Calculated properties

compound; space group; functional; absorption cross section per particle volume (C_abs/V) for a small sphere immersed in water, 400 to 700 nm [μm²/μm³]; absorption cross section per particle volume (C_abs/V) for a small sphere immersed in water, 700 to 1350 nm [μm²/μm³]
Ti2Co2Pt2ZnAl; P-4m2; r2SCAN meta-GGA; 9.0; 3.4
TlSr(CO3)2; C2/c; r2SCAN meta-GGA; 5.3; 9.7
Yb3Ga8; Immm; r2SCAN meta-GGA; 13; 6.0
YNiZnSi2; I-4m2; r2SCAN meta-GGA; 14; 5.2
Sr6Ag5In; Immm; r2SCAN meta-GGA; 34; 10
Pt2AuZn7; P3m1; r2SCAN meta-GGA; 21; 1.8
LaGa2Al; Ama2; r2SCAN meta-GGA; 14; 3.2
BaZrSb2; R-3m; r²SCAN+rVV10; 14; 6.7
Ca2Ni4InSi3; P-4m2; r2SCAN meta-GGA; 27; 5.8
NaYB12; Fm-3m; r2SCAN meta-GGA; 4.2; 0.17
TiCo4Rh; F-43m; r2SCAN meta-GGA; 12; 3.3
Sr2Pt3AgZn4; P-4m2; r2SCAN meta-GGA; 23; 5.1
Ni2ZnGe2; P-3m1; r2SCAN meta-GGA; 16; 5.2
Zr3Pd3Zn2Al; Amm2; r2SCAN meta-GGA; 15; 4.6
BaNbS3; P63/mmc; r2SCAN meta-GGA; 13; 6.4
Y6IrS5; C2/m; r2SCAN meta-GGA; 22; 9.9
HfZr2Ir2In3; Amm2; r2SCAN meta-GGA; 13; 4.1
MgNi2Ga3; Cmcm; r2SCAN meta-GGA; 18; 5.2
Y3Mg3IrCuZn; P-6; r2SCAN meta-GGA; 21; 5.4
Y2Rh3PdIn2; P3m1; r2SCAN meta-GGA; 19; 5.5
Y2Rh3GaSi4; P-4m2; r2SCAN meta-GGA; 19; 6.6
Ni3Zn2Al; P-3m1; r2SCAN meta-GGA; 29; 6.7
Pt8Cu2Sn; C2/m; r2SCAN meta-GGA; 15; 3.0
Pd2PtAu9; P4/mmm; r2SCAN meta-GGA; 19; 5.5
RhSe; Cmcm; r²SCAN+rVV10; 16; 11
Sr2RhPtAl4; Amm2; r2SCAN meta-GGA; 29; 6.6
Ag3Au4In2; C2/m; r2SCAN meta-GGA; 22; 2.0
Ru4Al3Ge; Pmmm; r2SCAN meta-GGA; 17; 11
Sr2RhZn3; Pmm2; r2SCAN meta-GGA; 24; 7.6
ZrAu3; Pmmn; r2SCAN meta-GGA; 17; 5.2
RhZn4Ga; C2/c; r2SCAN meta-GGA; 11; 3.9
Au2Sb3; R-3m; r²SCAN+rVV10; 6.1; 1.7